compound, space group, theory, remark, co-adsorption energy of neighbouring H2S fragments from a machine-learning interatomic potential at its own optimised geometries [eV]
LaNi2Ga5(103) surface, Immm, "PET-MAD, on structures that it relaxed and DFT didn't", "on (103), S next to Ga and La, H to La and Ni", -1.55